N12 run on BaPd2InAl (Cmme, orthorhombic), point defect La_Ba, 1 in every 6 substituted finished: mean density of states in a window of roughly ±0.4 eV centred on EF = 0.566 states/eV per atom
HSE run on trivanadium silicide (C2, monoclinic) finished: mean density of states in a window of roughly ±0.4 eV centred on EF = 0.536 states/eV per atom
r²SCAN run on Ba2Pd3AuSn4 (P-4m2, tetragonal), point defect Pd_i^0, 30 atoms/cell finished: mean density of states in a window of roughly ±0.4 eV centred on EF = 0.477 states/eV per atom
OFR2 run on ZrNb2VN4 (Pmm2, orthorhombic), point defect Ti_Nb (site 1 of 2), 1 in every 8 substituted finished: mean density of states in a window of roughly ±0.4 eV centred on EF = 0.420 states/eV per atom
HISS run on Hf3Zn3N (Fd-3m, cubic), point defect Sb_Hf, 1 in every 12 substituted finished: mean density of states in a window of roughly ±0.4 eV centred on EF = 0.382 states/eV per atom
GGA-PBEsol run on SrCuGaN (P4/nmm), neutral N-on-Ga antisite, 32-atom cell finished: mean density of states in a window of roughly ±0.4 eV centred on EF = 0.311 states/eV per atom
WC run on Ag6Au (Fmmm) finished: mean density of states in a window of roughly ±0.4 eV centred on EF = 0.263 states/eV per atom
GGA-PBEsol run on HfTa3C2As2 (P3m1, trigonal), point defect Sn_As (next to 3 Hf and 3 Ta), 1 in every 8 substituted finished: mean density of states in a window of roughly ±0.4 eV centred on EF = 0.265 states/eV per atom
HSE12s run on SrAgIn (P31m), Pd substituting for Ag (next to 3 In and 6 Sr), 1 in 9 finished: mean density of states in a window of roughly ±0.4 eV centred on EF = 0.502 states/eV per atom
optB88-vdW run on Zr5Co2Ga (I4/mcm), Pb substituting for Ga, 1 in 4 finished: mean density of states in a window of roughly ±0.4 eV centred on EF = 1.221 states/eV per atom
AM05 run on Sn3Si4C3 (P1), neutral C vacancy (site 3 of 3), 30-atom cell finished: mean density of states in a window of roughly ±0.4 eV centred on EF = 0.261 states/eV per atom
r2SCAN+rVV10 run on PtCoO2 (R-3m), Ni substituting for Co, 1 in 7 finished: mean density of states in a window of roughly ±0.4 eV centred on EF = 0.240 states/eV per atom, spin polarization ratio near the Fermi energy = 33.73 %, total spin moment ms of the cell = 1.775 μB, maximum spin magnetic moment on a single atom = 1.450 μB
GGA-PBEsol run on cubic chromium mononitride, point defect Au_Cr, 1 in every 16 substituted (remark: not the ground state) finished: mean density of states in a window of roughly ±0.4 eV centred on EF = 0.942 states/eV per atom, spin polarization ratio near the Fermi energy = 54.52 %, total spin moment ms of the cell = 33.27 μB, maximum spin magnetic moment on a single atom = 2.087 μB
rev-vdW-DF2 run on W3VSe8 (P-6m2) finished: mean density of states in a window of roughly ±0.4 eV centred on EF = 0.204 states/eV per atom, spin polarization ratio near the Fermi energy = -12.20 %, maximum spin magnetic moment on a single atom = 0.817 μB
GGA-PBEsol run on MgPt6Al (P4/mmm), neutral Al vacancy, 32-atom cell finished: mean density of states in a window of roughly ±0.4 eV centred on EF = 0.734 states/eV per atom
GGA-PBEsol run on Y3PdAg2 (P-3m1) finished: mean density of states in a window of roughly ±0.4 eV centred on EF = 0.721 states/eV per atom
AM05 run on SrPt3Si2 (P6/mmm, hexagonal), point defect Sb_Si, Sb doping level: 16.7% finished: mean density of states in a window of roughly ±0.4 eV centred on EF = 0.490 states/eV per atom
r2SCAN+D3(BJ) run on Ba2Ru3O10 (P-1, triclinic), point defect H_i^0, 30 atoms/cell finished: mean density of states in a window of roughly ±0.4 eV centred on EF = 0.515 states/eV per atom
GGA-PBEsol run on MgAgSn (I4/mmm, tetragonal) finished: mean density of states in a window of roughly ±0.4 eV centred on EF = 0.356 states/eV per atom
GGA-PBEsol run on GdFeSi (P4/nmm, tetragonal), point defect Ge_Si, 1 in every 8 substituted finished: mean density of states in a window of roughly ±0.4 eV centred on EF = 0.930 states/eV per atom, spin polarization ratio near the Fermi energy = -5.60 %, total spin moment ms of the cell = 58.89 μB, maximum spin magnetic moment on a single atom = 7.062 μB
r²SCAN run on Y3IrPtAgIn3 (P3, trigonal), point defect Ag_In^0, 27 atoms/cell finished: mean density of states in a window of roughly ±0.4 eV centred on EF = 0.540 states/eV per atom
SCAN run on MoCr2 (Fd-3m, cubic) finished: mean density of states in a window of roughly ±0.4 eV centred on EF = 1.226 states/eV per atom
GGA-PBEsol run on Sc6Ir3RhCu2 (Cm, monoclinic) finished: mean density of states in a window of roughly ±0.4 eV centred on EF = 0.541 states/eV per atom, ΔE_mix vs. Cmmm Sc3Ir2Cu and Cmmm Sc3Rh2Cu = -2.644 meV per atom
r²SCAN run on YB6 (Pm-3m), Sc substituting for Y, 1 in 4 finished: mean density of states in a window of roughly ±0.4 eV centred on EF = 0.129 states/eV per atom
HSE12s run on Ga2Al2N3P (R3m), Ge substituting for Al (3-fold site), 1 in 8 finished: mean density of states in a window of roughly ±0.4 eV centred on EF = 0.099 states/eV per atom
r2SCAN+rVV10 run on YIn3 (C2/m) finished: mean density of states in a window of roughly ±0.4 eV centred on EF = 0.382 states/eV per atom
HISS run on Hf8C5N3 (R-3m, rhombohedral), point defect V_Hf^0 (next to 3 C and 3 N), 32 atoms/cell finished: mean density of states in a window of roughly ±0.4 eV centred on EF = 0.081 states/eV per atom
HSE run on RuTlTeO6 (P312, trigonal), point defect O_i^0, 27 atoms/cell finished: mean density of states in a window of roughly ±0.4 eV centred on EF = 0.084 states/eV per atom, spin polarization ratio near the Fermi energy = -55.75 %, total spin moment ms of the cell = 3.29 μB, maximum spin magnetic moment on a single atom = 1.456 μB
HISS run on ZrNiGe (P4/nmm, tetragonal), point defect Bi_Ge, 1 in every 8 substituted finished: mean density of states in a window of roughly ±0.4 eV centred on EF = 0.283 states/eV per atom
r²SCAN run on SnGe11 (Pm), neutral Ge vacancy (site 9 of 11), 24-atom cell finished: mean density of states in a window of roughly ±0.4 eV centred on EF = 0.177 states/eV per atom
r²SCAN run on Pt4NiCu11 (Fmmm) finished: mean density of states in a window of roughly ±0.4 eV centred on EF = 0.608 states/eV per atom
r2SCAN+rVV10 run on CaCoGa4 (P21/m) finished: mean density of states in a window of roughly ±0.4 eV centred on EF = 0.490 states/eV per atom